## Bi2S2Se, Br substituting for Se in a sheet, 1 in 7
PBEsol results
ΔE_sub: 0.1 eV

## HfPt6Ga (space group P4/mmm, tetragonal), point defect v_Hf^{0}, 32-atom host supercell, chemical potentials taken from the elemental phases
PBEsol results
defect formation enthalpy ΔHf: 5.5 eV

## Ba4Bi2O (space group P2_1/m, monoclinic), point defect v_Bi^{0} (11-fold site), supercell of 28 atoms
PBEsol results
remark: doubtful
total magnetization of the cell: 0.498 Bohr magnetons
largest single-site spin moment (m_max): 0.006 Bohr magnetons

## SrAgZn2In (space group Imm2), (100) surface, 4.3 Å film
HSE06 results
remark: doubtful: it includes the strain energy of another functional's geometry
E_surf: 0.7 J/m²

## GaB2P2Sb (space group P3m1, trigonal), (11-20) surface, film thickness 9.0 Å
LDA results
ionization potential: 5.1 eV

## LuPb2 (space group I4/mmm), (100) surface, 5.8 Å film
vdW-DF2 results
remark: doubtful: it includes the strain energy of another functional's geometry
E_surf: 0.6 J/m²

## VMo2CrN4 (space group P-6m2), Ti substituting for Mo, 1 in 8
PET-MAD-S 1.6 (machine-learned potential) results
ΔE_sub: -2.6 eV

## InAuAs2 (space group C2/m, monoclinic), (0 1 0) surface, film thickness 7.4 Å
HISS results
theoretical band-gap energy: 0.0 eV

## FeNi4, (100)-oriented film, approx. thickness: 7 Å, orientation: {211} (parent cubic basis), substitution: Pt for outermost Ni
PBEsol results
magnetic moment per atom: 1.0 Bohr magnetons per atom

## Y2SiGeO7 (space group P4_3, tetragonal)
HSE06 results
V/N: 13 Å3/atom

## Sn3GeSi9C (space group Cm, monoclinic)
BEEF-vdW results
remark: doubtful: it includes the strain energy of another functional's geometry
mixing energy relative to Ge4Si9C and Sn4Si9C in the Cm structure: 5.794 meV per atom

## Ti4MoNi (space group P4/mmm, tetragonal), (1 1 0) surface, film thickness 8.7 Å
r2SCAN results
work function: 4.3 eV